First-principles data

Calculations on a bilayer of SnSSe (S-Sn-Se from the bottom) in AbC CaB stacking (sites lettered from the bottom, anions in capitals) with optB86b-vdW (remark: not checked against measurements) yield a Δφ (electrostatic potential in vacuum, above minus below) of 656.4 mV. With LAK ΔSCF on r2SCAN geometries, we obtain for an O atom (neighbours Ga at 1.90 Å (which has 4 O), Ga at 1.90 Å (4 O), Ga at 2.04 Å (4 O); 2.67 Å from the defect) at an O vacancy with one H 3.1 Å away (charge -1; as H on metal; the missing O was bonded to 2 Ga and 1 Zn; the metals nearest to the vacant site are In at 1.8 Å, Zn at 2.1 Å, Ga at 2.7 Å, In at 3.0 Å and Ga at 3.1 Å) in amorphous phase of In-Ga-Zn-O with 1:1:2 cation stoichiometry (remark: not checked against measurements; a learned potential made the glass; it may ionize in a larger cell; metals trap two of the electrons, and in HSE06 such forms are almost never as stable as charge +1; without the cell's charged background, about 0.2 eV higher per unit of positive charge) an O 1s binding energy relative to the average for oxygen in the defect-free film of 0.45 eV. Calculations on an O vacancy with added 2 F (charge 0; 0.2 Å into the Si0.75Ge0.25 from the Si0.75Ge0.25/SiO2 interface at the channel's upper face; nearest its centre are Si at 1.0 Å, F at 1.4 Å and O at 1.7 Å) in a stack of HfO₂/SiO₂ on s-Si₀.₇₅Ge₀.₂₅(001) (pseudomorphic to Si) with PBEsol on HSE06 geometries (remark: atoms' shifts narrowly missed their lab check; one small model of the interface; the alloy is an ordered stand-in) yield an initial-state Si 2p BE with the defect minus that without it, for one atom 1.0 Å from the defect center of 0.25 eV, an initial-state O 1s BE with the defect minus that without it, for one atom 1.7 Å from the defect center of -0.01 eV, an initial-state Ge 2p BE with the defect minus that without it, for one atom 2.5 Å from the defect center of -0.02 eV, an initial-state Si 2p BE with the defect minus that without it, for one atom 2.6 Å from the defect center of -0.04 eV, an initial-state Si 2p BE with the defect minus that without it, for one atom 3.0 Å from the defect center of 0.41 eV and an initial-state Si 2p BE with the defect minus that without it, for one atom 3.3 Å from the defect center of 0.02 eV. With r2SCAN, we obtain for a vacancy–N defect pair (V_{Sc}–N_{O}) in cubic Sc₂O₃ (Ia-3, No. 206) (charge +4, C1 symmetry, atom: the defect's N, with 3 O and 1 Sc as neighbours) a largest wavenumber from the one-atom partial Hessian (rest of the lattice frozen) of 1280 cm⁻¹, a middle principal Einstein frequency of the atom with the rest of the lattice held fixed of 1149 cm⁻¹ and a single-atom vibrational frequency in the softest direction with all other atoms frozen of 678 cm⁻¹. With DD-r2SCAN, we obtain for an Au-on-Zr substitution in monoclinic ZrO₂ (net spin 1 μB at charge -2 and 0 μB at charge -3, in a metastable form at charge -2) (remark: it has rearranged away from the named sites; the host also self-traps holes; such values missed their lab check) an E_em for hole capture at q = -3 (vertical, if radiative) of 1.64 eV and a Franck-Condon photoionization energy for hole release from charge -2 of 5.08 eV. Calculations on a slab model of the monoclinic HfO₂ (101) surface (P21/c, free-standing, 3 cation layers) (bare) with r2SCAN+rVV10 (remark: not checked against measurements; the film left that phase as it relaxed, and what it became depends on the search) yield an average surface M–O_4c bond length of 2.25 angstrom and a mean net Bader charge of surface O coordinated to 4 metal atoms of -1.39 e. Calculations on an O atom (of a hydroxyl; neighbours Ga at 1.91 Å (which has 4 O), Zn at 1.93 Å (3 O); H at 0.994 Å; 0.99 Å from the defect) at two interstitial H from a split H2 (charge 0; as one H on metal and a hydroxyl; the metals nearest to either H are Zn at 1.6 Å, Ga at 2.5 Å, Zn at 2.5 Å, Ga at 3.2 Å and In at 3.7 Å) in a-InGaZnO₄ at a low density of 4.75 g/cm³ with LAK on r2SCAN geometries (remark: such values missed their lab check; a learned potential made the glass) yield a C_Q (e²qQ/h) of ¹⁷O of 5.89 MHz and an EFG asymmetry parameter η of 0.77. Calculations on an Ir-on-Al substitution in α-Al₂O₃ (charge -3, spin 1/2, about C1 symmetry, nucleus: O with 4 Al at 1.79 to 2.08 Å, 2.84 Å from the atom with the most spin) with r2SCAN on HSE06 geometries (remark: this charge is never the stable one; in a test radical the isotropic part was over 25% off the all-electron value) yield an isotropic ¹⁷O HFCC of -6.77 MHz and an axial component of the ¹⁷O hyperfine tensor, (A∥ − A_iso)/2 of -2.09 MHz. Calculations on an ordered monolayer of the sulfonic acid C10H5F17O3S (R-SO3H → RSO3* + ½ H2, R = 1H,1H,2H,2H-perfluorodecyl) on bare RuAl(110) (2.28 molecules per nm², 2 per cell) with rev-vdW-DF2 (remark: this kind of calculation missed its lab check; r2SCAN+rVV10's magnetism here may be an artefact) yield a molecular layer thickness, taken as the vertical distance from the uncoated surface's top atom to the layer's top atom, H not counted of 11.4 angstrom. Calculations on a parallel bilayer of CdI2-type ZnBr2 on ZrSe2 in AbC BcA stacking (sites lettered from the bottom, anions in capitals, strained to a common lattice) with HSE06 on r2SCAN+rVV10 geometries (remark: not checked against measurements) yield a calculated band gap of 1.09 eV. With RPBE on r2SCAN geometries, we obtain for an Os-on-C substitution in hexagonal Ti₃SiC₂ (P6₃/mmc, No. 194) (remark: not checked against measurements) a solution energy of Os relative to bulk Os and diamond of 6.14 eV. Calculations on initially clean W(110) after adsorption of 7.1 N atoms per nm² (0.85 nm² cell) with RPBE//r2SCAN+rVV10 (remark: r2SCAN+rVV10 missed its lab check on level shifts) yield an E_vac − E_F of 5.08 eV and a work function change relative to the unmodified surface of 0.44 eV.